Computed values

Task: estimate the hybrid DFT (HSE06) result for RbSScSe [Pm, no. 6] (3/3 superlattice).
Answer: volumetric mass density 3.852 g/cm^3, average nearest-neighbour interatomic distance 2.815 angstrom, lattice parameter a 6.786 angstrom, length of lattice vector b 11.79 angstrom, lattice parameter c 8.124 angstrom and β (conventional cell) 106.1 degrees